Task: estimate the r²SCAN result for monoclinic Na₂Ba₂GaGe₂ (space group C2/m).
Answer: density 4.13 g cm⁻³, cohesion energy 2.85 eV/atom and density of states at the Fermi level 0.642 per eV per atom

Q: What does r²SCAN give for Fe2NiSn3 (space group Cmmm)?
A: The volume is 18 A^3/atom.

Q: What does r2SCAN+U+rVV10 give for monoclinic Mn₂Sn₂O₅ (space group P2₁/c)?
A: The volume is 14 A^3/atom.

Task: estimate the r2SCAN+rVV10 result for orthorhombic Ag₂InSbO₆ (space group Ibca).
Answer: volume 13 A^3/atom